r²SCAN gives C3 Cr2 Ta2 (space group R-3m) a largest atomic moment of 1.99 μB, a magnetisation of 0.00 T, a size of the spin polarisation at Fermi level of 0.00 % and a lead of parallel spins over the best other order of -129 meV per magnetic atom.
r²SCAN predicts that Cd2Si2AsP3 (space group C2) has a volume of 21.9 Å³/atom.
r²SCAN gives Li1 Mg24 Ni7 O32 (space group P4/mmm) a shear modulus of 127 GPa and a Young's modulus of 306 GPa.
r2SCANh gives Mg8PbGe7As12P4 (space group P1) a formation energy of -0.36 eV/atom.
r²SCAN gives a (110) slab of Al2 C1 Ta3 (space group P4132) (remark: on (110), next to Al and Ta) an energy of H2's fragments side by side in r2SCAN of -1.76 eV.
r2SCAN+rVV10 gives a (01-15) slab of Bi1 Sc3 Te2 (space group R-3m) a work function of 2.98 eV.
r2SCAN, of the electrons alone, at long wavelengths predicts that B2 Ga1 O6 Sc1 (space group R-3) has a birefringence of 0.083 and a refractive index of 1.889.
r²SCAN gives D022 niobium trialuminide an energy of the cheapest swap of two unlike atoms of 4.22 eV.